Computed values

rhombohedral AlB₆Ba₆BiO₁₈ (space group R3̄) by r2SCAN+rVV10 => average volume per atom 14 Å3/atom
tetragonal BeGa₂N₄Si (space group I4̄2m) by r2SCAN => average volume per atom 10 Å3/atom
CaBiZnVO6 (space group P21/m) by r2SCAN => average volume per atom 15 Å3/atom
trigonal Br₁₂Ge₃Sc₂ (space group P3̄1m) by r2SCAN+rVV10 => average volume per atom 30 Å3/atom
MgNi2Ge2 (space group I4/mmm) by r2SCAN => average volume per atom 15 Å3/atom
monoclinic Be₄S₅SeZn₂ (space group Cm) by r2SCAN+rVV10 => average volume per atom 16 Å3/atom
BiTaO3 (space group Fd-3m) by r2SCAN => average volume per atom 15 Å3/atom
Na2Y14IrO14I14Br5 (space group P-1) by r2SCAN => average volume per atom 26 Å3/atom
rhombohedral C₁₂Ca₃N₈SrZr₁₆ (space group R3̄m) by r2SCAN => average volume per atom 13 Å3/atom
K2ZnZrSeS3 (space group P1) by r2SCAN => average volume per atom 29 Å3/atom
MgMo3Se4 (space group P-1) by r2SCAN => average volume per atom 21 Å3/atom
monoclinic Ca₂NaO₆Re (space group P2₁/c) by r2SCAN => average volume per atom 12 Å3/atom
orthorhombic Na₃TaTe₄ (space group Pmn2₁) by r2SCAN+rVV10 => average volume per atom 34 Å3/atom
orthorhombic GeNi₄O₆ (space group Pmma) by HSE06 => average volume per atom 10 Å3/atom
orthorhombic Ge₂SeTe (space group Pmc2₁) by optB86b-vdW => average volume per atom 26 Å3/atom
TaW6Pt (space group P4/nmm) by r2SCAN => average volume per atom 16 Å3/atom
ThMg35B72 (space group P6/mmm) by r2SCAN => average volume per atom 10 Å3/atom
trigonal Os₃Ru₃W₂ (space group P3̄m1) by PBEsol => average volume per atom 14 Å3/atom
K6H4O (space group R-3c) by r2SCAN+rVV10 => average volume per atom 23 Å3/atom
rhombohedral B₂Ba₂CaN₄ (space group R3̄m) by r2SCAN+rVV10 => average volume per atom 17 Å3/atom
rhombohedral Li₄Mn₇O₁₆ (space group R3̄m) by r2SCAN+U => average volume per atom 10 Å3/atom
triclinic MgMo₃S₄ (space group P1) by r2SCAN => average volume per atom 18 Å3/atom
monoclinic HgO₂Sc (space group C2/m) by HSE06 => average volume per atom 16 Å3/atom
BaCN2 (space group I4/mcm) by HSEsol => average volume per atom 16 Å3/atom